Computed values

Compound	System	Method	Remark	Result
Al vacancy in the near-interface region of Si3N4 on polar-face Al0.25Ga0.75N	Al0.25Ga0.75N side of interface 2, the N-face (000-1) of Al0.25Ga0.75N facing Si3N4, 1.4 Å in, 4 N neighbours	HSE06 hybrid DFT	one site in one model; a metastable level; includes a wider rearrangement of the stack; this method missed its lab check	ET,vert(+3→+2) − EV(Al0.25Ga0.75N) 2.32 eV; relaxation energy after the vertical transition from charge +3 to +2 0.97 eV; ET,vert(+2→+3) − EV(Al0.25Ga0.75N) 0.46 eV; relaxation energy after the vertical transition from charge +2 to +3 0.89 eV; ΔQ = (Σ mi ΔR_i²)^½ between charge states +3 and +2 2.8 amu^½ Å
missing Al atom near the interface of an Al2O3 film on Al0.25Ga0.75N(0001)	6.0 Å into Al0.25Ga0.75N from interface 1, Ga-polarity (0001) face of Al0.25Ga0.75N touching Al2O3, 4 bonds to N	HSE06 hybrid DFT	one site in one model; the defect moves or rebonds away from this site; this method missed its lab check	ET,vert(+4→+3) − EV(Al0.25Ga0.75N) 0.89 eV; relaxation energy after the vertical transition from charge +4 to +3 0.72 eV; ET,vert(+3→+4) − EV(Al0.25Ga0.75N) -0.56 eV; relaxation energy after the vertical transition from charge +3 to +4 0.72 eV; ΔQ = (Σ mi ΔR_i²)^½ between charge states +4 and +3 1.8 amu^½ Å